Simulation summary

Within transition-state theory with Eckart tunneling on ωB97M-V//ωB97X-D3(BJ), the gas-phase silylation Hf(N(CH3)2)3Cp + SiH4 → Hf(N(CH3)2)3(SiH3) + CpH (remark: not checked against measurements) is found to have a log₁₀ of the second-order rate constant (cm³ molecule⁻¹ s⁻¹) in the infinite-pressure limit at 100 °C of -48.7, a log₁₀ of the second-order rate constant (cm³ molecule⁻¹ s⁻¹) in the infinite-pressure limit at 200 °C of -41.2, a log₁₀ of the second-order rate constant (cm³ molecule⁻¹ s⁻¹) in the infinite-pressure limit at 300 °C of -36.3 and a log₁₀ of the second-order rate constant (cm³ molecule⁻¹ s⁻¹) in the infinite-pressure limit at 400 °C of -32.8.
Ru(CH2CHCH2)2(cod) + Si2H6 → Ru(CH2CHCH2)(SiH3)(cod) + SiH3CH2CHCH2 (silylation, gas phase) (cod: 1,5-cyclooctadiene) was studied in transition-state theory with Eckart tunneling on PW6B95-D3(BJ)//ωB97X-D3(BJ) (remark: not checked against measurements; part of the path wasn't followed, so the barrier may be higher; a far lower saddle may exist; another path may be far faster), where its log₁₀ of the second-order rate constant (cm³ molecule⁻¹ s⁻¹) in the infinite-pressure limit at 100 °C equals -29.6, its log₁₀ of the second-order rate constant (cm³ molecule⁻¹ s⁻¹) in the infinite-pressure limit at 200 °C equals -26.3, its log₁₀ of the second-order rate constant (cm³ molecule⁻¹ s⁻¹) in the infinite-pressure limit at 300 °C equals -24.2 and its log₁₀ of the second-order rate constant (cm³ molecule⁻¹ s⁻¹) in the infinite-pressure limit at 400 °C equals -22.6.
Within transition-state theory with Eckart tunneling on r²SCAN-D4//ωB97X-D3(BJ), the gas-phase oxidative-addition pathway from RhH(PF3)3 + H2O to RhH2(OH)(PF3)3 (remark: the same calculation in ωB97M-V missed its lab check on rates; may be far slower at low pressure) is found to have a log₁₀ of the second-order rate constant (cm³ molecule⁻¹ s⁻¹) in the infinite-pressure limit at 100 °C of -28.1, a log₁₀ of the second-order rate constant (cm³ molecule⁻¹ s⁻¹) in the infinite-pressure limit at 200 °C of -25.1, a log₁₀ of the second-order rate constant (cm³ molecule⁻¹ s⁻¹) in the infinite-pressure limit at 300 °C of -23.1 and a log₁₀ of the second-order rate constant (cm³ molecule⁻¹ s⁻¹) in the infinite-pressure limit at 400 °C of -21.6.
the Ga(CH3CH)(C2H5)2 + OH abstraction channel of the gas-phase O + Ga(C2H5)3 reaction was studied in transition-state theory with Eckart tunneling on ωB97M-V//ωB97X-D3(BJ) (remark: in ωB97M-V at 300 °C it's limited by collisions, so only an upper bound; overstated, as the saddle lies below the reactants; the pair may be trapped as a complex), where its log₁₀ of the second-order rate constant (cm³ molecule⁻¹ s⁻¹) in the infinite-pressure limit at 100 °C equals -9.2, its log₁₀ of the second-order rate constant (cm³ molecule⁻¹ s⁻¹) in the infinite-pressure limit at 200 °C equals -9.2, its log₁₀ of the second-order rate constant (cm³ molecule⁻¹ s⁻¹) in the infinite-pressure limit at 300 °C equals -9.1 and its log₁₀ of the second-order rate constant (cm³ molecule⁻¹ s⁻¹) in the infinite-pressure limit at 400 °C equals -9.1.